{"compound": "Mg4FeO5", "space_group": "C2/m", "system": "(113) surface", "method": "r²SCAN+U+rVV10", "E_surf [J m-2]": 1.2}
{"compound": "MgZnTe2", "space_group": "P-4m2, no. 115", "method": "HSE06", "calculated minimum direct energy gap [eV]": 2.55, "calculated electronic band gap E_g with SOC included [eV]": 2.25}
{"compound": "VFeAs2", "space_group": "P2_1/m, no. 11", "method": "r2SCAN", "atomic volume [Å³ per atom]": 15}
{"compound": "Cu2ZnSnTe2Se2", "space_group": "C2, no. 5", "method": "r2SCAN", "lowest antisite pair formation energy [eV]": 0.11}